r2SCAN gives H on Sb's site in AlSb (space group F-43m) (charge -2, H relaxed off the site, like an interstitial beside a vacancy) a distance from H to Al (the nearest Al among the neighbors of H and of its starting site) of 1.66 Å, a distance from H to Al (the 2nd nearest Al among the neighbors of H and of its starting site) of 1.84 Å, a distance from H to Al (the 3rd to 4th nearest Al among the neighbors of H and of its starting site) of 3.30 Å and a distance from H to Sb (the 2 nearest Sb among the neighbors of H and of its starting site) of 3.43 Å. HSE06 predicts that H on O's site in alpha-Al2O3 (space group R-3c) (charge -1, H relaxed off the site, like an interstitial beside a vacancy) has a distance from H to Al (the 4th nearest Al among the neighbors of H and of its starting site) of 2.60 Å, a stretching force constant between H and Al (the 4th nearest Al among the neighbors of H and of its starting site) of -0.1 eV/Å², a distance from H to Al (the 5th nearest Al among the neighbors of H and of its starting site) of 3.49 Å and a stretching force constant between H and Al (the 5th nearest Al among the neighbors of H and of its starting site) of -0.7 eV/Å².